Task: estimate the transition-state theory on PBEsol with r2SCAN+rVV10's prefactor result for an isolated Cu adatom at the A-type step (square microfacet) of Mg(0001) (remark: the same calculation in r2SCAN+rVV10 missed its lab check on barriers; the adatom is metastable, as it's lower once it enters or rearranges the surface; the prefactor is assumed, and may be tenfold off; only a scale, as the barrier is under 3 kT).
Answer: single-path rate of adatom descent at the step via atomic exchange at 25 °C 3.7e+11 s⁻¹, single-path rate of adatom descent at the step via atomic exchange at 100 °C 4.7e+11 s⁻¹, single-path rate of adatom descent at the step via atomic exchange at 250 °C 6.1e+11 s⁻¹ and single-path rate of adatom descent at the step via atomic exchange at 400 °C 7.1e+11 s⁻¹

Q: What does transition-state theory on PBEsol with r2SCAN+rVV10's prefactor give for a stepped Ag(100) surface with a single Ir adatom at a close-packed step (remark: the same calculation in r2SCAN+rVV10 missed its lab check on barriers; the adatom is metastable, as it's lower once it enters or rearranges the surface; the prefactor is assumed, and may be tenfold off)?
A: The single-path rate of adatom descent at the step via atomic exchange at 25 °C is 7.6e+06 s⁻¹, the single-path rate of adatom descent at the step via atomic exchange at 100 °C is 1e+08 s⁻¹, the single-path rate of adatom descent at the step via atomic exchange at 250 °C is 2.1e+09 s⁻¹ and the single-path rate of adatom descent at the step via atomic exchange at 400 °C is 1.1e+10 s⁻¹.

Q: What does transition-state theory on r2SCAN+rVV10 give for a stepped Cu(100) surface with a single Cr adatom at a close-packed step (remark: this method missed its lab check on barriers; the prefactor is assumed, and may be tenfold off)?
A: The single-path rate of adatom descent at the step via atomic exchange at 25 °C is 64 s⁻¹, the single-path rate of adatom descent at the step via atomic exchange at 100 °C is 9000 s⁻¹, the single-path rate of adatom descent at the step via atomic exchange at 250 °C is 2.5e+06 s⁻¹ and the single-path rate of adatom descent at the step via atomic exchange at 400 °C is 5.8e+07 s⁻¹.

Task: estimate the transition-state theory on PBEsol with r2SCAN+rVV10's prefactor result for a single In adatom at a close-packed step of Au(100) (remark: the same calculation in r2SCAN+rVV10 missed its lab check on barriers; the prefactor is assumed, and may be tenfold off).
Answer: single-path rate of adatom descent at the step via atomic exchange at 25 °C 4700 s⁻¹, single-path rate of adatom descent at the step via atomic exchange at 100 °C 280000 s⁻¹, single-path rate of adatom descent at the step via atomic exchange at 250 °C 2.8e+07 s⁻¹ and single-path rate of adatom descent at the step via atomic exchange at 400 °C 3.7e+08 s⁻¹